DFT results

A neutral missing Ca atom (12-fold site) in Ca3Ag2Al9 (C2/m) (28-atom cell, from the pure elements) was studied in PET-OMat-S (machine-learned potential), where its formation energy E_f equals 2.39 eV. Within HSE, neutral Cd on the Zn site (site 1 of 2) in CdHgZnS3 (Pmm2) (24-atom cell, from the pure elements) (remark: doubtful: it includes the strain energy of another functional's geometry) is found to have a formation energy E_f of 0.45 eV. A neutral La-on-Ca antisite in CaLaFe2O6 (R32) (40-atom cell, from the pure elements) was studied in GGA-PBEsol (remark: doubtful), where its formation energy E_f equals -1.81 eV. A neutral Ru vacancy (next to 3 Al, 3 Ni, 3 Ru and 5 Ti) in Ti2Ru2NiAl (P3m1) (36-atom cell, from the pure elements) was studied in HSE (remark: doubtful: it includes the strain energy of another functional's geometry), where its formation energy E_f equals 1.82 eV. Neutral La on the Mg site in MgLaPt4Al2 (R-3m) (32-atom cell, from the pure elements) was studied in HSE (remark: doubtful: it includes the strain energy of another functional's geometry), where its formation energy E_f equals 2.42 eV. Within DFT-LDA, the neutral H interstitial in Mg3Y3CuGe2 (P-62m) (27-atom cell, from the pure elements) (remark: doubtful: it includes the strain energy of another functional's geometry) is found to have a formation energy E_f of -0.50 eV. A neutral C interstitial in Ru5Rh (R32) (24-atom cell, Ru-rich) was studied in HSE (remark: doubtful: it includes the strain energy of another functional's geometry), where its formation energy E_f equals 1.65 eV. Within r2SCAN+D3(BJ)-ATM, a neutral Ta-on-La antisite in Sr2LaTaO6 (P21/c) (40-atom cell, from the pure elements) (remark: doubtful: it includes the strain energy of another functional's geometry) is found to have a formation energy E_f of 4.19 eV. A neutral missing Sr atom in SrTe2 (I4/mcm) (48-atom cell, Te-rich) was studied in GGA-PBEsol, where its formation energy E_f equals 0.66 eV. A neutral As-on-Ga antisite (next to 2 As and 2 Sb) in Ga2Al2AsSb3 (Pmm2) (32-atom cell, from the pure elements) was studied in HSE (remark: doubtful: it includes the strain energy of another functional's geometry), where its formation energy E_f equals 1.67 eV. A neutral missing F atom (2-fold site) in PdHF6 (C2/m) (32-atom cell, from the pure elements) was studied in r2SCAN-L (remark: doubtful: it includes the strain energy of another functional's geometry), where its formation energy E_f equals 2.29 eV. Neutral Hf on the In site in HfTi2In (P4/mmm) (32-atom cell, from the pure elements) was studied in GGA-PBEsol, where its formation energy E_f equals 1.09 eV.